Simulation summary

Compound  Symmetry  System  Method  Remark  Result
GaRh2Mg  No. 225  neutral Ga vacancy  r2SCAN  -  change in net magnetic moment per vacancy 0.00 μ_B
Mg3Gd2Si3O12  No. 142  -  r2SCAN  the magnetic order is undecided  maximum on-site magnetic moment 6.87 μ_B; net magnetization 0.00 T; FM stabilisation energy against the most favourable competing order 0.0 meV per magnetic atom
Mo8In15AgO48  No. 8  -  r²SCANh  -  crystallographic density D_x 6.38 g/cm³
MnW4N70O  No. 1  -  r²SCAN+rVV10  -  maximum on-site magnetic moment 3.92 μ_B; net magnetization 0.00 T; FM stabilisation energy against the most favourable competing order -4 meV per magnetic atom